PBEsol gives Na2HgSnSSe3 [Cm] a volume of 26.7 Å³/atom.
MEAM (force field) predicts that PdNi₂ [P-3m1, no. 164] (+0.75% biaxial strain parallel to (0001)) has a volume of 12.6 Å³/atom.
r²SCAN gives CoPt₂Cu₂ [P-3m1, no. 164] a volume of 13.3 Å³/atom.
OFR2 gives TlGa₂ [I4/mmm, no. 139] a volume of 22.0 Å³/atom.
PET-OMat-S+D3(BJ) (machine-learned potential) predicts that Cd₄Hg₂SeSTe₄ [C222, no. 21] has a volume of 32.1 Å³/atom.
HSE06 predicts that Cr₃N₂ [R-3c, no. 167] has a volume of 8.7 Å³/atom.
PBEsol gives Cd₅HgS₄Se₂ [P3m1, no. 156] a volume of 26.1 Å³/atom.
PBEsol predicts that Hg4As3P5 [P1] has a volume of 24.4 Å³/atom.
PET-OMat-S (machine-learned potential) predicts that InCuGeS₃ [Ama2, no. 40] has a volume of 20.3 Å³/atom.
r2SCAN+D4 gives hexachlorobenzene [P2₁/c, no. 14] a volume of 19.0 Å³/atom.
HSE06 gives EuPtAl₂ [Cmcm, no. 63] a volume of 21.6 Å³/atom.
HSEsol+SOC predicts that NiCuGaAl [F-43m, no. 216] has a volume of 12.1 Å³/atom.